First-principles data

crystal  space group  functional  ΔE_mix vs. P6322 SeO3 and P6322 WO3 [meV per atom]
monoclinic WSe3O12  C2  PBEsol  -9.195